perovskite SrHfO3 with 1 Bi and 1 Na both substituting for Sr per 8 formula units, most stable of the configurations tested, unstressed, P1 space group; r2SCAN+rVV10 (remark: not checked against measurements; functionals give different space groups); mean strontium–ligand distance 2.662 angstrom; min. Sr bond length 2.477 angstrom; effective coordination number of Sr 8.1; maximum deviation of strontium from its ideal crystallographic position 0.23 angstrom; mean bismuth–ligand distance 2.418 angstrom; min. Bi bond length 2.283 angstrom
perovskite-phase SrTiO3 with Ca occupying 6 of the Sr sites and Zr occupying 6 of the Ti sites in 8 formula units, single SQS, zero stress, space group P1; r2SCAN+rVV10 (remark: not checked against measurements); mean strontium–ligand distance 2.584 angstrom; min. Sr bond length 2.410 angstrom; effective coordination number of Sr 7.2; maximum deviation of strontium from its ideal crystallographic position 0.18 angstrom; mean calcium–ligand distance 2.470 angstrom; min. Ca bond length 2.320 angstrom
perovskite SrZrO3 with 1 Si for Zr in 8 formula units, stress-free, space group R-3; r2SCAN+rVV10 (remark: not checked against measurements); mean strontium–ligand distance 2.696 angstrom; min. Sr bond length 2.484 angstrom; effective coordination number of Sr 8.7; maximum deviation of strontium from its ideal crystallographic position 0.16 angstrom; mean zirconium–ligand distance 2.084 angstrom; min. Zr bond length 2.051 angstrom